DFT results

TaNb3SeS11 (space group Pm) was studied in MVS, where its calculated Eg equals 0.00 eV.
Within LDA, Cs2GeI4 (space group I4/mmm) is found to have a directionally averaged hole effective mass (harmonic mean) of 0.155 m_e.
Within PET-OMAD-S (machine-learned potential), ScTi7Mo2Al6 (space group C2) is found to have a compression modulus of 119 GPa.
YNi2In (space group R-3m) was studied in r2SCAN, where its unit-cell edge length a equals 4.399 angstrom, its c equals 12.85 angstrom, its crystallographic density Dx equals 7.431 g/cm^3, its mean nearest-neighbor separation equals 2.620 angstrom and its minimum nearest-neighbour distance equals 2.597 angstrom.
A film, in (001) orientation, of CaPtH4 (~10 Å thick, indexed on the ordered crystal's axes, outermost H replaced by F) was studied in r2SCAN, where its calculated Eg^dir equals 2.026 eV.
Within r2SCAN, the (10-11) surface of Cr2Mn (space group P-3m1) (9.9 Å film) is found to have a mean nearest-neighbor separation of 2.317 angstrom, a film thickness (nucleus to nucleus) of 8.934 angstrom and a minimum nearest-neighbour distance of 2.262 angstrom.
Within r2SCAN, Co substituting for Cu (8-fold site) in CuFeSb (space group R3m) (1 in 8) is found to have an electronic DOS in a window of about ±0.4 eV centered on the Fermi energy of 0.463 states/eV per atom, a spin polarisation near the Fermi level of -19.63 % and a maximum site-projected spin moment of 3.092 μB.
The neutral nitrogen vacancy (site 4 of 6) in Zr2Ti3NbN6 (space group Pmm2) (calculated in a cell of 48 atoms) was studied in r2SCAN+rVV10, where its electronic DOS in a window of about ±0.4 eV centered on the Fermi energy equals 0.389 states/eV per atom.
Within rVV10, a neutral chlorine interstitial in MnNiCl6 (space group P-31m) (vs. pure elements, 24 atoms/cell) is found to have a ΔEf of 1.12 eV.
Within revTPSS, Y2AlCo2Ir (space group C2/m) is found to have an electronic DOS in a window of about ±0.4 eV centered on the Fermi energy of 1.006 states/eV per atom.
NaLi3C4N4 (space group Pm) was studied in LDA (remark: doubtful: it includes the strain energy of another functional's geometry), where its E_mix (ref. LiCN and NaCN, both Pnma) equals 3.956 meV per atom.
Within PBEsol, CeCu2In (space group Fm-3m) is found to have a unit-cell edge length a of 6.634 angstrom. Experimentally, it has a = 6.785 Å (MnCu2Al type).
Germanium replacing aluminum in HfPdAgAl (space group F-43m) (site fraction 1/8) was studied in PBEsol, where its electronic DOS in a window of about ±0.4 eV centered on the Fermi energy equals 0.371 states/eV per atom.
the (100) Ni2CuIn surface (space group I-4m2) (3.7-Å-thick slab) was studied in HSE06, where its calculated Eg equals 0.00 eV.
Bismuth replacing calcium in SrCaNb2O6 (space group I-42m) (site fraction 1/4) was studied in PET-MAD-S 1.6 (machine-learned potential), where its substitution energy equals 5.66 eV.
Within SevenNet-l3i5 (machine-learned potential), Ta10W8CoRu (space group I4/mmm) is found to have a compression modulus of 256 GPa.